Computed values

formula  space group  case  theory  result
Y6ScInN8  P2/m  -  PET-OMat-S (machine-learned potential)  polycrystalline shear modulus in the Voigt-Reuss-Hill approximation 106.2 GPa; polycrystalline Young's modulus (Hill) 259.9 GPa
Ni3Au  R-3m  -  SevenNet-l3i5 (machine-learned potential)  polycrystalline shear modulus in the Voigt-Reuss-Hill approximation 54.45 GPa; polycrystalline Young's modulus (Hill) 147.7 GPa; C11 266.8 GPa; C12 147.1 GPa; C13 113.1 GPa; C33 261.2 GPa
InAl2As2P  P3m1  -  PET-OMAD-S (machine-learned potential)  polycrystalline shear modulus in the Voigt-Reuss-Hill approximation 33.50 GPa; polycrystalline Young's modulus (Hill) 85.85 GPa; C11 117.8 GPa; C12 43.34 GPa; C13 34.96 GPa; C33 127.2 GPa
Sc2GaN3  I4/mmm  same cell size and shape as Sc2InN3  SevenNet-l3i5 (machine-learned potential)  polycrystalline shear modulus in the Voigt-Reuss-Hill approximation 87.54 GPa; polycrystalline Young's modulus (Hill) 216.1 GPa; C11 281.1 GPa; C12 20.65 GPa; C13 107.5 GPa; C33 187.5 GPa